DFT results

[r2SCAN+rVV10] Ba2Ge2Bi (P4/mbm): magnitude of the Ge quadrupole coupling constant = 49.7 MHz, highest NQR transition frequency for Ge = 7.96 MHz, electric field gradient (EFG) Vzz at bismuth nuclei = -90.1 ×10²¹ V/m², Bi quadrupolar asymmetry parameter ηQ = 0.00, magnitude of the Bi quadrupole coupling constant = 919 MHz, highest NQR transition frequency for Bi = 153 MHz
[r2SCAN+U] sodium lanthanum copper fluoride (NaLaCu2F8) (I422): magnitude of the La quadrupole coupling constant = 35.0 MHz, highest NQR transition frequency for La = 7.50 MHz, electric field gradient (EFG) Vzz at copper nuclei = -16.0 ×10²¹ V/m², Cu quadrupolar asymmetry parameter ηQ = 0.04, magnitude of the Cu quadrupole coupling constant = 85.3 MHz, highest NQR transition frequency for Cu = 42.7 MHz
[r2SCAN+rVV10] thallium silver cerium chloride (TlAgCeCl6) (P-31c): magnitude of the Cl quadrupole coupling constant = 9.06 MHz, highest NQR transition frequency for Cl = 4.67 MHz
[r2SCAN] Nb2RuPd intermetallic (P4/mmm): magnitude of the Ru quadrupole coupling constant = 85.0 MHz, highest NQR transition frequency for Ru = 25.5 MHz, electric field gradient (EFG) Vzz at palladium nuclei = 0.59 ×10²¹ V/m², Pd quadrupolar asymmetry parameter ηQ = 0.00, magnitude of the Pd quadrupole coupling constant = 9.47 MHz, highest NQR transition frequency for Pd = 2.84 MHz